First-principles data

DFT (r2SCAN) predicts that Nb5B6 in Cmmm has a formation energy of -0.8 eV/atom.

DFT (r2SCAN) predicts that NdPdSn in Pnma has a formation energy of -1.0 eV/atom.

DFT (r2SCAN) predicts that a random alloy of Co0.5Ga0.5Pt3 in Pm-3m has a formation energy of -0.3 eV/atom.

DFT (r2SCAN) predicts that HfZrAu$_2$ in P4mm has a formation energy of -0.6 eV/atom.

DFT (r2SCAN) predicts that the random-alloy phase of Lu$_{1.5}$Y$_{0.5}$O$_3$ in Ia$\bar{3}$ has a formation energy of -3.9 eV/atom.

DFT (r2SCAN) gives the random-alloy phase of ZnGe$_{0.625}$Ti$_{0.375}$O$_3$ in R$\bar{3}$ a formation energy of -2.1 eV/atom.

r2SCAN+U predicts that the random-alloy phase of Y$_{0.5}$Lu$_{0.5}$VO$_3$ in Pnma has a formation energy of -3.3 eV/atom.

r2SCAN+rVV10 gives CdNpO$_2$(TeO$_3$)$_2$ in C2/m a formation energy of -1.8 eV/atom.

r2SCAN+rVV10 predicts that C$_4$H$_4$O$_4$Pb in P2$_1$/c has a formation energy of -0.8 eV/atom.

DFT (r2SCAN) predicts that the random-alloy phase of Sc$_{0.5}$In$_{1.5}$O$_3$ in Ia$\bar{3}$ has a formation energy of -2.3 eV/atom.

r2SCAN+rVV10 predicts that the random-alloy phase of Pb$_{0.057}$Ge$_{0.943}$Te in R3m has a formation energy of -0.1 eV/atom.

r2SCAN+rVV10 predicts that the random-alloy phase of BiSbS$_3$ in Pnma has a formation energy of -0.4 eV/atom.

r2SCAN+rVV10 gives the random-alloy phase of Sb$_{0.75}$Bi$_{1.25}$S$_3$ in Pnma a formation energy of -0.4 eV/atom.

DFT (r2SCAN) predicts that the random-alloy phase of Cu$_3$AsS$_{3.583}$Se$_{0.417}$ in I$\bar{4}$2m has a formation energy of -0.3 eV/atom.

r2SCAN+U gives the random-alloy phase of Mg$_{0.875}$Ni$_{0.125}$TiO$_3$ in R$\bar{3}$ a formation energy of -3.2 eV/atom.

DFT (r2SCAN) predicts that the random-alloy phase of CoZr$_{0.767}$Ga$_{0.233}$ in Pm$\bar{3}$m has a formation energy of -0.3 eV/atom.

DFT (r2SCAN) gives the random-alloy phase of Mn$_{0.75}$Cr$_{0.25}$Si in P2$_1$3 a formation energy of -0.3 eV/atom.

DFT (r2SCAN) gives alpha-silver gallate a formation energy of -1.4 eV/atom.

DFT (r2SCAN) predicts that a random alloy of Cu2Hg0.5Co0.5SnS4 in I-42m has a formation energy of -0.4 eV/atom.

r2SCAN+rVV10 predicts that the random-alloy phase of Cr$_{0.267}$Ge$_{0.733}$Te in R3m has a formation energy of -0.1 eV/atom.

r2SCAN+rVV10 gives AgGaTeS in Cc a formation energy of -0.4 eV/atom.

r2SCAN+rVV10 gives BiSbO$_3$ in Pnnm a formation energy of -1.3 eV/atom.

r2SCAN+rVV10 predicts that NiFeSe$_2$ in P$\bar{4}$m2 has a formation energy of -0.3 eV/atom.

r2SCAN+rVV10 gives the random-alloy phase of HfO$_{0.513}$S$_{1.487}$ in P$\bar{3}$m1 a formation energy of -2.2 eV/atom.

DFT (r2SCAN) gives the random-alloy phase of GdNb$_{0.25}$Ta$_{0.75}$O$_4$ in C2/c a formation energy of -3.5 eV/atom.

DFT (r2SCAN) gives the random-alloy phase of P$_{0.1}$Cu$_{1.9}$O in Pn$\bar{3}$m (remark: The cell didn't keep the structure that is given, since its atoms moved up to 1.1 Å from their sites, so its values are those of a distorted form) a formation energy of -0.4 eV/atom.

DFT (r2SCAN) predicts that the random-alloy phase of Al$_{1.5}$Ga$_{0.5}$O$_3$ in R$\bar{3}$c has a formation energy of -3.0 eV/atom.

DFT (r2SCAN) predicts that CdZn$_3$S$_4$ in P$\bar{4}$3m has a formation energy of -0.9 eV/atom.

r2SCAN+U gives a random alloy of LaNi0.75Fe0.25O3 in R-3c (remark: One of its two starts of the spins gave no result, and may have been far lower, so its energies are only upper limits) a formation energy of -2.6 eV/atom.

r2SCAN+rVV10 predicts that AgCd$_2$InSe$_4$ in I$\bar{4}$2m has a formation energy of -0.6 eV/atom.

r2SCAN+rVV10 gives a random alloy of Cu2ZnSi0.667Ge0.333Te4 in I-42m a formation energy of -0.2 eV/atom.

DFT (r2SCAN) predicts that Hf$_2$Co$_{12}$P$_7$ in P$\bar{6}$ has a formation energy of -0.7 eV/atom.